First-principles data

Within r²SCAN+rVV10, WMoSe$_{3}$S (space group P3m1) (at a temperature of 600 K) is found to have a third-order anharmonic force in classically sampled thermal configurations as a percent of the harmonic force of 17, a percent 4-phonon contribution to τ⁻¹ of heat-carrying phonons of 5 and a coherence contribution to lattice thermal conductivity in percent of 0.00.
Within r²SCAN+U, CoIn$_{2}$O$_{4}$ (space group Fd$\bar{3}$m) (at a temperature of 300 K) is found to have a third-order anharmonic force in classically sampled thermal configurations as a percent of the harmonic force of 17, a percent 4-phonon contribution to τ⁻¹ of heat-carrying phonons of 5 and a coherence contribution to lattice thermal conductivity in percent of 2.
Within r²SCAN+rVV10, GaSiSe (space group R$\bar{3}$m) (at a temperature of 600 K) is found to have a third-order anharmonic force in classically sampled thermal configurations as a percent of the harmonic force of 22, a percent 4-phonon contribution to τ⁻¹ of heat-carrying phonons of 18 and a coherence contribution to lattice thermal conductivity in percent of 1.
Ba$_{2}$FeGe$_{2}$O$_{7}$ (space group P$\bar{4}$2$_{1}$m) (at a temperature of 300 K) was studied in r²SCAN+U, where its third-order anharmonic force in classically sampled thermal configurations as a percent of the harmonic force equals 17, its percent 4-phonon contribution to τ⁻¹ of heat-carrying phonons equals 18 and its coherence contribution to lattice thermal conductivity in percent equals 27.
Within r²SCAN, Gd$_{2}$GeO$_{5}$ (space group Pnma) (at a temperature of 300 K) is found to have a third-order anharmonic force in classically sampled thermal configurations as a percent of the harmonic force of 15, a percent 4-phonon contribution to τ⁻¹ of heat-carrying phonons of 4 and a coherence contribution to lattice thermal conductivity in percent of 7.
Within r²SCAN+rVV10, YbBr$_{2}$ (space group Pbcn) (at a temperature of 300 K) is found to have a third-order anharmonic force in classically sampled thermal configurations as a percent of the harmonic force of 26, a percent 4-phonon contribution to τ⁻¹ of heat-carrying phonons of 17 and a coherence contribution to lattice thermal conductivity in percent of 15.
Within r²SCAN, RbBiO2 (space group C2/c) (at 300 K) is found to have a third-order anharmonic force in classically sampled thermal configurations as a percent of the harmonic force of 21, a percent 4-phonon contribution to τ⁻¹ of heat-carrying phonons of 11 and a coherence contribution to lattice thermal conductivity in percent of 7.
Within r²SCAN, BaMg$_{2}$V$_{2}$O$_{8}$ (space group I4$_{1}$/acd) (at a temperature of 300 K) is found to have a third-order anharmonic force in classically sampled thermal configurations as a percent of the harmonic force of 15, a percent 4-phonon contribution to τ⁻¹ of heat-carrying phonons of 5 and a coherence contribution to lattice thermal conductivity in percent of 23.
ordered In$_{0.75}$Al$_{0.25}$Sb (space group I$\bar{4}$2m) (at a temperature of 300 K) was studied in r²SCAN+rVV10, where its third-order anharmonic force in classically sampled thermal configurations as a percent of the harmonic force equals 18, its percent 4-phonon contribution to τ⁻¹ of heat-carrying phonons equals 20 and its coherence contribution to lattice thermal conductivity in percent equals 1.
K$_{2}$LiTiAs$_{2}$ (space group Ibam) (at a temperature of 600 K) was studied in r²SCAN+rVV10, where its third-order anharmonic force in classically sampled thermal configurations as a percent of the harmonic force equals 28, its percent 4-phonon contribution to τ⁻¹ of heat-carrying phonons equals 18 and its coherence contribution to lattice thermal conductivity in percent equals 10.
CuGa2AsTe2 (space group I-4m2) (at 600 K) was studied in r²SCAN+rVV10, where its third-order anharmonic force in classically sampled thermal configurations as a percent of the harmonic force equals 27, its percent 4-phonon contribution to τ⁻¹ of heat-carrying phonons equals 23 and its coherence contribution to lattice thermal conductivity in percent equals 2.
Within r²SCAN, CuAlCr$_{4}$S$_{8}$ (space group F$\bar{4}$3m) (at a temperature of 600 K) is found to have a third-order anharmonic force in classically sampled thermal configurations as a percent of the harmonic force of 23, a percent 4-phonon contribution to τ⁻¹ of heat-carrying phonons of 12 and a coherence contribution to lattice thermal conductivity in percent of 4.
AgCrHfS$_{4}$ (space group Imma) (at a temperature of 300 K) was studied in r²SCAN, where its third-order anharmonic force in classically sampled thermal configurations as a percent of the harmonic force equals 19, its percent 4-phonon contribution to τ⁻¹ of heat-carrying phonons equals 10 and its coherence contribution to lattice thermal conductivity in percent equals 5.
Within r²SCAN+rVV10, BiGeTe$_{3}$ (space group P$\bar{3}$1m) (at a temperature of 600 K) is found to have a third-order anharmonic force in classically sampled thermal configurations as a percent of the harmonic force of 28, a percent 4-phonon contribution to τ⁻¹ of heat-carrying phonons of 15 and a coherence contribution to lattice thermal conductivity in percent of 11.
Within r²SCAN+rVV10, Sr$_{2}$AlGeP (space group P2$_{1}$/m) (at a temperature of 600 K) is found to have a third-order anharmonic force in classically sampled thermal configurations as a percent of the harmonic force of 27, a percent 4-phonon contribution to τ⁻¹ of heat-carrying phonons of 16 and a coherence contribution to lattice thermal conductivity in percent of 11.
alpha-Mg$_{2}$SiO$_{4}$ (at a temperature of 300 K) was studied in r²SCAN, where its third-order anharmonic force in classically sampled thermal configurations as a percent of the harmonic force equals 13, its percent 4-phonon contribution to τ⁻¹ of heat-carrying phonons equals 4 and its coherence contribution to lattice thermal conductivity in percent equals 5.
chalcopyrite-ordered GaSb$_{0.5}$As$_{0.5}$ (at a temperature of 300 K) was studied in r²SCAN+rVV10, where its third-order anharmonic force in classically sampled thermal configurations as a percent of the harmonic force equals 17, its percent 4-phonon contribution to τ⁻¹ of heat-carrying phonons equals 10 and its coherence contribution to lattice thermal conductivity in percent equals 1.
3R-AgScO$_{2}$ (at a temperature of 300 K) was studied in r²SCAN, where its third-order anharmonic force in classically sampled thermal configurations as a percent of the harmonic force equals 18, its percent 4-phonon contribution to τ⁻¹ of heat-carrying phonons equals 16 and its coherence contribution to lattice thermal conductivity in percent equals 1.
Within r²SCAN+rVV10, CdAl$_{4}$Sb$_{4}$S (space group R3m) (at a temperature of 600 K) is found to have a third-order anharmonic force in classically sampled thermal configurations as a percent of the harmonic force of 25, a percent 4-phonon contribution to τ⁻¹ of heat-carrying phonons of 32 and a coherence contribution to lattice thermal conductivity in percent of 2.
Within r²SCAN, L12 NbRh$_{3}$ (at a temperature of 300 K) is found to have a third-order anharmonic force in classically sampled thermal configurations as a percent of the harmonic force of 14, a percent 4-phonon contribution to τ⁻¹ of heat-carrying phonons of 28 and a coherence contribution to lattice thermal conductivity in percent of 0.00.
Within r²SCAN+rVV10, epsilon-GaSe (at a temperature of 300 K) is found to have a third-order anharmonic force in classically sampled thermal configurations as a percent of the harmonic force of 17, a percent 4-phonon contribution to τ⁻¹ of heat-carrying phonons of 9 and a coherence contribution to lattice thermal conductivity in percent of 0.00.
Er2OS2 (space group P21/c) (at 300 K) was studied in r²SCAN, where its third-order anharmonic force in classically sampled thermal configurations as a percent of the harmonic force equals 15, its percent 4-phonon contribution to τ⁻¹ of heat-carrying phonons equals 5 and its coherence contribution to lattice thermal conductivity in percent equals 6.
GaAl$_{2}$N$_{3}$ (space group Cc) (at a temperature of 300 K) was studied in r²SCAN, where its third-order anharmonic force in classically sampled thermal configurations as a percent of the harmonic force equals 13 and its percent 4-phonon contribution to τ⁻¹ of heat-carrying phonons equals 1.
Within r²SCAN, KMnP (space group P4/nmm) (at a temperature of 600 K) is found to have a third-order anharmonic force in classically sampled thermal configurations as a percent of the harmonic force of 29, a percent 4-phonon contribution to τ⁻¹ of heat-carrying phonons of 12 and a coherence contribution to lattice thermal conductivity in percent of 4.